Calculated properties

Formula  Symmetry  Functional  Result
Ga₂Zn₄As₃I₅  Pmm2  r²SCAN  separation ΔE between the top valence band and the next lower band at the hole band edge 0.89 eV; minimum splitting between the top two valence bands near the VBM 0.80 eV; splitting between the spin-up and spin-down valence band maxima 0.00 eV
Ga(SeO4)F  C2/c  a calculation of effective masses (r2SCAN on HSE06's structure, without spin-orbit coupling)  separation ΔE between the top valence band and the next lower band at the hole band edge 0.33 eV